We ran LAK on r²SCAN geometries on a Zn atom (bonded to 5 O; 2.26 Å from the defect) at an O vacancy holding one H (charge -1; as H on metal; the missing O was bonded to 1 In, 1 Ga and 2 Zn; nearest metals Ga at 1.2 Å, Ga at 1.7 Å, Ga at 2.8 Å, Zn at 3.0 Å and In at 3.3 Å) in InGaZnO4 quenched into the amorphous state at 3 K ps⁻¹ (remark: such values missed their lab check; a learned potential made the glass; it may ionize in a larger cell; metals trap two of the electrons, and in HSE06 such forms are almost never as stable as charge +1; the sign means little, as η is near 1) and found that its ⁶⁷Zn C_Q is -18.7 MHz.
We ran RPA@PBEsol//r²SCAN+rVV10 on TiCl4 adsorbed on amine-functionalized monoclinic HfO2(001) with bridging NH2 and bridging OH at 3.8 and 3.8 per nm², respectively (coverage 0.95 × 10¹⁴ cm⁻², molecular state) (remark: not checked against measurements; the surface is metastable, as it has a lower form) and found that its E_ads (negative for stable adsorption) is -1.64 eV.
We ran rev-vdW-DF2//r²SCAN+rVV10 on the reaction O(g) → O(surface) on initially clean Cu(110) after adsorption of 8.4 O atoms per nm² (surface area of 0.72 nm² per cell) (remark: r2SCAN+rVV10 missed its lab check; a rebuilt layer, which a real surface needn't reach) and found that its mean energy of reaction for building up this coverage from zero is -4.95 eV.
We ran HSE06-D3(BJ)//r²SCAN+rVV10 with a ωB97M-V cluster correction on the etch step (*O)SiF3 + CHF3(g) → *OCHF2 + SiF4(g) (CHF3 breaking the last Si-O back bond; once the site has reacted with 2 HF) on SiO2(101) (α-cristobalite, 4.9 F/nm²) (simulation cell of 1.63 nm²) (remark: r2SCAN+rVV10 missed its lab check on barriers) and found that its E_a (from the adsorbed state) is 2.69 eV, its saddle-point energy relative to the separated-reactant asymptote is 2.53 eV, its E_a,rev (from adsorbed products) is 2.73 eV and its overall activation energy (maximum energy rise from any state to any later state, desorption included) is 2.69 eV.
We ran harmonic transition-state theory on optB88-vdW//rev-vdW-DF2 on the reaction Rh(acac)(cod)* + O* → Rh(cod)* + CH3C(O)2CHC(CH3)O* on Rh(211) (acac: acetylacetonate, cod: 1,5-cyclooctadiene) (remark: the same calculation in rev-vdW-DF2 missed its lab check on barriers; a lower path, on which other bonds change too, may exist; only an estimate, as no saddle converged) and found that its log10 k_fwd (s⁻¹ per site, unit coverages) at 200 °C is -6.3, its log10 k_fwd (s⁻¹ per site, unit coverages) at 300 °C is -3.0, its log10 k_fwd (s⁻¹ per site, unit coverages) at 400 °C is -0.7 and its log10 k_b (s⁻¹ per site, unit coverages) at 300 °C is -5.8.
When a surface Ru atom (bonded to 9 Ru, and to Ru of the adsorbate; level with the adsorbate-free surface's top heavy atom; one of 2 alike) beside reacted RuCp2 (split into C10H9Ru (on Ru) and H (on Ru)) on clean Ru(0001) (adsorbate coverage of 0.99 per nm²) is calculated with r²SCAN on r²SCAN+rVV10 geometries (remark: other products may be lower), the net Bader charge of the ruthenium atom in the ground state is 0.02 e and the final-state partial charge on Ru from Bader analysis, including the charge of the core hole is -0.27 e.
When the N dopant at the O site of amorphous In-Zn-O with cation ratio In:Zn = 1:1 (O site originally coordinated by Zn (1.96 Å) and two In (2.02, 2.14 Å), E_F at the CBM, referenced to ½N2 and ½O2) is calculated with DD-PBE0 (remark: a learned potential made the glass; not checked against measurements, and a related check on crystals missed; one site in one model), the formation energy of the defect in the +1 charge state is 5.36 eV and the formation energy of the defect in the -1 charge state is 4.15 eV.
We ran HSE06 on r²SCAN+rVV10 geometries on a (001) slab in vacuum with 6 cation layers cleaved from bulk θ-Al2O3 (space group C2/m) (clean surfaces, biaxial strain ε = -2%, indices of the 11.8 × 2.9 × 5.6 Å bulk cell) (remark: not checked against measurements; the k-mesh can miss a band edge) and found that its electron affinity measured from the bulk E_C to the mean of the two surface vacuum levels is 1.12 eV.
When the gas-phase dissociation SiH2(NH2)⁻ → SiH2 + NH2⁻ is calculated with ωB97M-V//ωB97X-D3(BJ) (remark: not checked against measurements), the reaction energy for dissociation at 0 K is 3.71 eV.
When SiCl2F2 on the Ru/Si-terminated CsCl-type RuSi(110) surface is calculated with optB88-vdW//rev-vdW-DF2 (remark: the same calculation in rev-vdW-DF2 missed its lab check), the adsorption energy (negative values indicate binding) is -0.42 eV and the formation energy relative to HF(g), SiH4(g), HCl(g) and H2(g) is -4.71 eV.
When the reaction Sc(Me-amd)3(g) → Sc(s) + 3 C2H4(g) + 6 HCN(g) + 9/2 H2(g) (Me-amd: N,N'-dimethylacetamidinate) is calculated with ωB97M(2) with measured sublimation enthalpies (remark: the same calculation in ωB97M-V missed its lab check), the enthalpy of reaction at 298 K is 13.82 eV.
We ran DFT (PBEsol) on the band of the bend of SiH bonded to three Si (2 modes per cell) at the reacting site after the step SiH3Cl(g) → SiH2Cl* + H* (at the two atoms of one dimer (bare Si and bare Si)) on adsorbate-free Si(001)-(2x1) (in-plane cell area of 2.4 nm²) (remark: not checked against measurements; the product may have lower forms) and found that its I_IR per cell (E ⊥ surface) is 0.2 km/mol.